DFT-PBEsol run on tetragonal Mg4CsAs3 (P4/mmm), neutral arsenic vacancy (V_{As}) (8-fold site), 32-atom simulation cell, with respect to the elemental phases finished: formation enthalpy = 3.58 eV
r2SCAN+D3(BJ)-ATM run on orthorhombic Ga2SrS4 (Cccm), substitutional arsenic on the sulfur site (As_{S}) (site 1 of 2), 1 out of 32 finished: total magnetization of the cell = 1 μ_B, largest atomic spin magnetic moment = 0.409 μ_B